Calculated properties

compound & functional & remark & log10 k (through-sheet barrier-crossing rate k in s⁻¹ per opening, from gas at 1 bar, 25 °C) & log10 k (through-sheet barrier-crossing rate k in s⁻¹ per opening, from gas at 1 bar, 400 °C) \\
\hline
system of one N$_{2}$ molecule and an unsupported graphene layer with a naphthalene-like C10 unit cut out and each of the 8 rim atoms functionalized with one H & transition-state theory on RPBE-D3(0) on r2SCAN+rVV10 geometries & not checked against measurements; rough, by a factor of ten or more; no tunnelling & 5.8 & 6.2 \\